First-principles data

crystal  symmetry  case  method  remark  top zone-centre optical mode [cm-1]
BaAuZn2Sn  I4mm  -  r2SCAN  without LO-TO splitting  160
ordered YAl0.5In0.5Br4  No. 2  -  rVV10  without LO-TO splitting  206
NaNiO2 (sodium nickel oxide)  No. 14  +4.5% shear strain between [100] and [010]  PET-OMat-S (machine-learned potential)  without LO-TO splitting  550
ordered ZnSn0.5Si0.5O3  No. 146  +2.4% biaxial strain in the (11-20) plane  r2SCAN  without LO-TO splitting  743
Ti2MoAl  No. 131  -  PET-OMAD-S (machine-learned potential)  without LO-TO splitting  327
CrSnO2  No. 194  -0.75% biaxial strain in the (11-20) plane  r2SCAN  without LO-TO splitting  598
MgY2S3  No. 164  -  SevenNet-l3i5 (machine-learned potential)  without LO-TO splitting  297
Sc2FeRuIn2  No. 38  +3.6% uniaxial strain along [100]  SOGGA  without LO-TO splitting  284
Cd3ZnTe4  Amm2  +3% uniaxial strain along [100]  r2SCAN  without LO-TO splitting  162
MnCo2Sn3  No. 65  -1% biaxial strain in the (100) plane  r2SCAN  without LO-TO splitting  263
SnCGeSi5  No. 25  +6.75% shear strain between [001] and [010]  r2SCAN  without LO-TO splitting  683
TiCrRu5Ir  No. 38  at 12 GPa  r2SCAN  without LO-TO splitting  265
Y2Zn6Mg  No. 164  -  PET-MAD-S 1.6 (machine-learned potential)  without LO-TO splitting  280
Ag2CuGeTe4  I-42m  -  PET-OMat-S (machine-learned potential)  without LO-TO splitting  199
La2GaSi3  No. 25  -  PBEsol  without LO-TO splitting  402
TiMoN  No. 129  -  HSE06  without LO-TO splitting  634
AlCoRuNi  Pmmm  -  PBEsol  without LO-TO splitting  394
CdGaAlSSe3  No. 1  -1% biaxial strain in the (001) plane  SevenNet-0 (machine-learned potential)  without LO-TO splitting  385
Ba4Nb2O9  No. 176  -  PBEsol  without LO-TO splitting  779
A15 Mo3Sn  Pm-3n  -1% biaxial strain in the (001) plane  HSE06  without LO-TO splitting  262
ordered GeS0.4Se0.4Te0.2  No. 160  -  PET-MAD-S 1.6 (machine-learned potential)  without LO-TO splitting  271
Cs4ZnSb2  R-3m  -  r2SCAN  without LO-TO splitting  281
ordered CdGe0.5Si0.5As2  No. 82  -  LDA  without LO-TO splitting  377
Ni2SnO4  Fd-3m  on the lattice of Ni2GeO4  r2SCAN  without LO-TO splitting  791
Fe7Co  No. 229  -  SevenNet-0 (machine-learned potential)  without LO-TO splitting  307
InGaAl2N4  I-42m  +2.4% biaxial strain in the (001) plane, other dimensions held  PBEsol  without LO-TO splitting  618
Al3PAs2  Pmm2  -  PET-OMat-S+D3(BJ) (machine-learned potential)  without LO-TO splitting  439
Ti4V2C3  P31m  -  SevenNet-l3i5 (machine-learned potential)  without LO-TO splitting  681
NaMoAl2F6  No. 225  -  SevenNet-0 (machine-learned potential)  without LO-TO splitting  527
Ca3Ag2  No. 71  -  HSE06  without LO-TO splitting  179
ordered Mg0.8Hg0.2S  No. 160  -  PBEsol  without LO-TO splitting  396
Si5C  No. 187  -  PET-OMAD-S (machine-learned potential)  without LO-TO splitting  724